When B4CO4 (I-4) (at 10 GPa) is calculated with revTPSS, the calculated lowest direct bandgap is 5.811 eV. When Rb4SeTe (R-3m) is calculated with LDA, the formation energy is -1.17 eV per atom. We ran GLLB-SC on chalcopyrite ZnSiP2 (I-42d) (+2% biaxial strain in (100), no Poisson relaxation) and found that its calculated lowest direct bandgap is 2.446 eV. When unstrained ZnSiP2 (chalcopyrite, I-42d) is measured, the smallest direct gap is 2.98 eV (A transition, pseudodirect material). When Ir5ZnAl4 (P4/mmm) is calculated with LDA (remark: doubtful: it includes the strain energy of another functional's geometry), the formation energy is -0.83 eV per atom.